An In atom (bonded to 6 O; 2.64 Å from the defect) at interstitial H (charge +1; as a hydroxyl; nearest metals Ga at 2.4 Å, In at 2.6 Å, In at 2.9 Å, In at 3.1 Å and In at 3.3 Å) in amorphous In-Ga-Zn-O (In:Ga:Zn = 10:1:1) was studied in HSE06 on r²SCAN geometries (remark: such values missed their lab check, which had only other elements; a learned potential made the glass; includes a lasting rearrangement of the glass), where its quadrupole coupling C_Q of ¹¹⁵In equals -261 MHz.
Within LAK on r²SCAN geometries, an In atom (bonded to 5 O at 2.09 to 2.23 Å) (the lower in coupling of 2 such) in amorphous In-Ga-Zn-O (In:Ga:Zn = 2:2:1) (defect-free, quenched sample 5) (remark: such values missed their lab check, which had only other elements; a learned potential made the glass; the sign means little, as η is near 1) is found to have a quadrupole coupling C_Q of ¹¹⁵In of 170 MHz.